First-principles data

Formula & Symmetry & System & Theory & Remark & Result & experiment \\
\hline
MnFe$_{5}$Ga$_{6}$ & #71 & - & PET-OMat-S (machine-learned potential) & not the ground state & shear modulus (VRH average) 37.69 GPa; polycrystalline Young's modulus (Hill) 100.0 GPa; Poisson's ratio (Voigt–Reuss–Hill average) 0.327; polycrystalline P-wave velocity 4.268 km/s; isotropic aggregate V$_{S}$ 2.165 km/s; θ$_{D}$^el 307.7 K & - \\
KLiInAs & #160 & - & MACE-MPA-0 (machine-learned potential) & - & shear modulus (VRH average) 10.65 GPa; polycrystalline Young's modulus (Hill) 27.31 GPa; elastic stiffness constant C$_{11}$ 46.51 GPa; elastic stiffness constant C$_{12}$ 18.17 GPa; elastic stiffness constant C$_{13}$ 8.28 GPa; elastic stiffness constant C$_{33}$ 31.82 GPa & - \\
CoAl$_{5}$ & #189 & - & SevenNet-0 (machine-learned potential) & - & shear modulus (VRH average) 30.39 GPa; polycrystalline Young's modulus (Hill) 83.79 GPa; elastic stiffness constant C$_{11}$ 159.9 GPa; elastic stiffness constant C$_{12}$ 92.79 GPa; elastic stiffness constant C$_{13}$ 94.60 GPa; elastic stiffness constant C$_{33}$ 151.8 GPa & - \\
potassium cyanide & #9 & at 0.5 GPa & PET-OMAD-S (machine-learned potential) & doubtful: it relaxed to a cell whose proportions differ from the given one's by over 8% & shear modulus (VRH average) 4.37 GPa; polycrystalline Young's modulus (Hill) 12.04 GPa; Poisson's ratio (Voigt–Reuss–Hill average) 0.378; polycrystalline P-wave velocity 3.672 km/s; isotropic aggregate V$_{S}$ 1.625 km/s; θ$_{D}$^el 195.5 K & KCN (NaCl type, Fm-3m) at ambient pressure: Debye temperature 123 K (from elastic constants) \\
Ta$_{2}$Ni$_{7}$ & #12 & - & EAM (force field) & - & shear modulus (VRH average) 53.38 GPa; polycrystalline Young's modulus (Hill) 144.6 GPa; Poisson's ratio (Voigt–Reuss–Hill average) 0.355; polycrystalline P-wave velocity 4.456 km/s; isotropic aggregate V$_{S}$ 2.114 km/s; θ$_{D}$^el 309.8 K & - \\
IrCuZn$_{6}$ & #25 & - & MACE-MPA-0 (machine-learned potential) & - & shear modulus (VRH average) 38.12 GPa; polycrystalline Young's modulus (Hill) 102.3 GPa; Poisson's ratio (Voigt–Reuss–Hill average) 0.342; polycrystalline P-wave velocity 4.054 km/s; isotropic aggregate V$_{S}$ 1.988 km/s; θ$_{D}$^el 276.1 K & - \\
Ti$_{3}$Co$_{3}$Ge$_{2}$Si & #189 & - & PET-OMat-S (machine-learned potential) & - & shear modulus (VRH average) 83.50 GPa; polycrystalline Young's modulus (Hill) 214.9 GPa; elastic stiffness constant C$_{11}$ 265.0 GPa; elastic stiffness constant C$_{12}$ 107.3 GPa; elastic stiffness constant C$_{13}$ 129.1 GPa; elastic stiffness constant C$_{33}$ 253.6 GPa & - \\
W$_{2}$CoNi$_{4}$Cu & #123 & - & SevenNet-0 (machine-learned potential) & - & shear modulus (VRH average) 76.24 GPa; polycrystalline Young's modulus (Hill) 208.7 GPa; elastic stiffness constant C$_{11}$ 341.4 GPa; elastic stiffness constant C$_{12}$ 249.7 GPa; elastic stiffness constant C$_{13}$ 218.4 GPa; elastic stiffness constant C$_{33}$ 327.9 GPa & - \\
Ag$_{6}$Cu & #148 & - & GFN1-xTB (tight binding) & - & shear modulus (VRH average) 18.53 GPa; polycrystalline Young's modulus (Hill) 52.59 GPa; elastic stiffness constant C$_{11}$ 138.3 GPa; elastic stiffness constant C$_{12}$ 96.29 GPa; elastic stiffness constant C$_{13}$ 90.91 GPa; elastic stiffness constant C$_{33}$ 144.5 GPa & - \\
ZrB & Pnma & on the lattice of TiB & PET-MAD-S 1.6 (machine-learned potential) & - & shear modulus (VRH average) 194.1 GPa; polycrystalline Young's modulus (Hill) 487.6 GPa; Poisson's ratio (Voigt–Reuss–Hill average) 0.256; polycrystalline P-wave velocity 8.625 km/s; isotropic aggregate V$_{S}$ 4.937 km/s; θ$_{D}$^el 742.5 K & - \\
Ga2BiSbO8 & Immm & on the lattice of In2BiSbO8 & DFT-PBEsol & - & shear modulus (VRH average) 50.16 GPa; polycrystalline Young's modulus (Hill) 122.8 GPa; Poisson's ratio (Voigt–Reuss–Hill average) 0.224; polycrystalline P-wave velocity 4.691 km/s; isotropic aggregate V$_{S}$ 2.798 km/s; θ$_{D}$^el 392.9 K & - \\
Hf$_{2}$CAs & #194 & on the lattice of Hf2CSb & SevenNet-0 (machine-learned potential) & - & shear modulus (VRH average) 42.36 GPa; polycrystalline Young's modulus (Hill) 110.4 GPa; elastic stiffness constant C$_{11}$ 166.6 GPa; elastic stiffness constant C$_{12}$ 61.02 GPa; elastic stiffness constant C$_{13}$ 72.02 GPa; elastic stiffness constant C$_{33}$ 110.5 GPa & - \\
Ca$_{6}$SiGeO$_{2}$ & #123 & - & DFT-PBEsol & - & shear modulus (VRH average) 53.79 GPa; polycrystalline Young's modulus (Hill) 126.2 GPa; elastic stiffness constant C$_{11}$ 137.0 GPa; elastic stiffness constant C$_{12}$ 28.12 GPa; elastic stiffness constant C$_{13}$ 27.97 GPa; elastic stiffness constant C$_{33}$ 137.1 GPa & - \\
HgCd$_{3}$SeTe$_{3}$ & #8 & - & PET-OMAD-S+D3(BJ) (machine-learned potential) & - & shear modulus (VRH average) 11.69 GPa; polycrystalline Young's modulus (Hill) 32.39 GPa; Poisson's ratio (Voigt–Reuss–Hill average) 0.385; polycrystalline P-wave velocity 3.089 km/s; isotropic aggregate V$_{S}$ 1.334 km/s; θ$_{D}$^el 141.9 K & - \\
Ag$_{4}$Ga$_{4}$S$_{6}$TeSe & #1 & - & PET-MAD-S 1.6 (machine-learned potential) & - & shear modulus (VRH average) 16.94 GPa; polycrystalline Young's modulus (Hill) 46.03 GPa; Poisson's ratio (Voigt–Reuss–Hill average) 0.359; polycrystalline P-wave velocity 3.912 km/s; isotropic aggregate V$_{S}$ 1.835 km/s; θ$_{D}$^el 216.6 K & - \\
Mg$_{2}$AlTaO$_{6}$ & #146 & on the lattice of Mg2ScTaO6 & MACE-MPA-0 (machine-learned potential) & - & shear modulus (VRH average) 31.90 GPa; polycrystalline Young's modulus (Hill) 86.32 GPa; elastic stiffness constant C$_{11}$ 226.4 GPa; elastic stiffness constant C$_{12}$ 77.15 GPa; elastic stiffness constant C$_{13}$ 26.17 GPa; elastic stiffness constant C$_{33}$ 184.9 GPa & - \\
Hf2CrNi & P4/mmm & - & SevenNet-0 (machine-learned potential) & - & shear modulus (VRH average) 28.74 GPa; polycrystalline Young's modulus (Hill) 81.30 GPa; elastic stiffness constant C$_{11}$ 237.8 GPa; elastic stiffness constant C$_{12}$ 123.6 GPa; elastic stiffness constant C$_{13}$ 124.3 GPa; elastic stiffness constant C$_{33}$ 207.6 GPa & - \\
PbCrF4 & C2/m & - & SevenNet-0 (machine-learned potential) & - & shear modulus (VRH average) 17.24 GPa; polycrystalline Young's modulus (Hill) 44.92 GPa; Poisson's ratio (Voigt–Reuss–Hill average) 0.303; polycrystalline P-wave velocity 3.297 km/s; isotropic aggregate V$_{S}$ 1.752 km/s; θ$_{D}$^el 228.9 K & - \\
Na$_{2}$CdSiSe$_{3}$Te & #8 & at 0.5 GPa & DFT-PBEsol & - & shear modulus (VRH average) 9.59 GPa; polycrystalline Young's modulus (Hill) 26.04 GPa; Poisson's ratio (Voigt–Reuss–Hill average) 0.358; polycrystalline P-wave velocity 3.177 km/s; isotropic aggregate V$_{S}$ 1.494 km/s & - \\
carborundum & #82 & - & PET-OMAD-S (machine-learned potential) & - & shear modulus (VRH average) 143.2 GPa; polycrystalline Young's modulus (Hill) 343.9 GPa; elastic stiffness constant C$_{11}$ 343.2 GPa; elastic stiffness constant C$_{12}$ 100.5 GPa; elastic stiffness constant C$_{13}$ 119.6 GPa; elastic stiffness constant C$_{33}$ 360.8 GPa & SiC (phase not stated): shear modulus 174 GPa; SiC (α, P63mc): Young's modulus 483 GPa (single crystal, whisker, vendor data) \\
MgLa$_{2}$O$_{4}$ & #64 & - & DFT-PBEsol & - & shear modulus (VRH average) 75.67 GPa; polycrystalline Young's modulus (Hill) 190.1 GPa; Poisson's ratio (Voigt–Reuss–Hill average) 0.256; polycrystalline P-wave velocity 5.991 km/s; isotropic aggregate V$_{S}$ 3.431 km/s & - \\
In$_{6}$Se$_{5}$ & #12 & - & DFT-PBEsol & - & shear modulus (VRH average) 6.76 GPa; polycrystalline Young's modulus (Hill) 19.25 GPa; Poisson's ratio (Voigt–Reuss–Hill average) 0.425; polycrystalline P-wave velocity 2.836 km/s; isotropic aggregate V$_{S}$ 1.027 km/s; θ$_{D}$^el 117.9 K & - \\
CsTlHg2Sb2 & P-3m1 & - & DFT-PBEsol & - & shear modulus (VRH average) 11.49 GPa; polycrystalline Young's modulus (Hill) 30.01 GPa; elastic stiffness constant C$_{11}$ 62.48 GPa; elastic stiffness constant C$_{12}$ 36.75 GPa; elastic stiffness constant C$_{13}$ 17.41 GPa; elastic stiffness constant C$_{33}$ 19.77 GPa & - \\
HfTiNbSn & P4mm & - & PET-OMAD-S (machine-learned potential) & - & shear modulus (VRH average) 38.86 GPa; polycrystalline Young's modulus (Hill) 105.0 GPa; elastic stiffness constant C$_{11}$ 140.2 GPa; elastic stiffness constant C$_{12}$ 120.5 GPa; elastic stiffness constant C$_{13}$ 85.75 GPa; elastic stiffness constant C$_{33}$ 193.3 GPa & - \\